PbCdH4 (space group P4/mmm), at 6 GPa by LDA -> atomic volume 11 Å³/atom